{"compound": "intermetallic ZnLaScCd", "space_group": "F-43m, No. 216", "method": "TASK", "D(E) averaged from about 0.2 eV below to about 0.2 eV above E_F [states/eV per atom]": 0.883, "⟨v_F⟩ [10⁵ m/s]": 3.572}